At the HSE level, a Hg atom occupying an Al lattice site in alpha-Al2O3 (R-3c) (charge +1, spin 1, about C3 symmetry, nucleus: O with 4 Al at 1.86 to 1.98 Å, 4.74 Å from the atom with the most spin, mean of 3 alike) shows an isotropic ¹⁷O HFCC of -2.24 MHz, a uniaxial hyperfine constant b of the oxygen-17 nucleus (A∥ = a + 2b) of -2.14 MHz, a nuclear quadrupole coupling constant of ¹⁷O of 2.23 MHz, a nuclear quadrupole coupling asymmetry η of 0.54, a N↑ − N↓ in the atom's Voronoi cell of 0.023 electrons and a local s-channel spin population (PAW-sphere projection) of 0.001 electrons.

At the r2SCAN on HSE06 geometries level, a Ta atom occupying a Hf lattice site complexed with a S atom occupying an O lattice site in monoclinic HfO2 (charge -1, spin 1, on the O site with 3 Hf at a mean 2.08 Å, about C1 symmetry, nucleus: O with 3 Hf at 2.13 to 2.18 Å and 1 Ta at 2.19 Å, 2.19 Å from the atom with the most spin) (remark: in a test radical the isotropic part was over 25% off the all-electron value) shows an isotropic ¹⁷O HFCC of -3.53 MHz and a uniaxial hyperfine constant b of the oxygen-17 nucleus (A∥ = a + 2b) of 2.13 MHz.